Simulation summary

## gaseous IrHCl⁻, anion of: chlorohydridoiridium
ωB97M-V//ωB97X-D3(BJ) results
lowest-energy spin multiplicity: 3

## porous organosilicate glass (SiCOH) with two methyl groups to three Si (modelled as Si27C18O45H54), reaction Si-O + HCl → Si-Cl + H-O of one molecule with one Si-O bond, at one 1.62 Å bond picked as typical, with the attacked Si bonded to 3 O and 1 C, and the leaving O to 2 Si at an angle of 141° to the bond
PBE0-D3(BJ) on r2SCAN+rVV10 geometries results
remark: barely checked against measurements; the glass is a bond-switching model; probably about 0.2 eV too low, to judge by coupled cluster on molecules
energy of the activated complex relative to the free gas and the bare glass: 1.17 eV
reaction barrier measured from the molecule's most stable state beside the bond: 1.52 eV

## gas-phase reaction NH2I → NH2 + I
ωB97M(2)//PBE0-D3(BJ) results
remark: not checked against measurements
enthalpy of bond dissociation at 298 K: 183.4 kJ mol⁻¹

## elementary step CH<sub>3</sub>CHCHC* → CH<sub>3</sub>CCHC* + H* at the Co/Si-terminated (100) surface of CoSi
harmonic transition-state theory on rev-vdW-DF2 results
remark: this method missed its lab check on barriers
log₁₀ of the forward rate constant k<sub>f</sub> (s⁻¹) at 200 °C: 6.4
log₁₀ of the forward rate constant k<sub>f</sub> (s⁻¹) at 300 °C: 7.6
log₁₀ of the forward rate constant k<sub>f</sub> (s⁻¹) at 400 °C: 8.5
log10 k<sub>b</sub> (s⁻¹ per site, unit coverages) at 300 °C: 8.3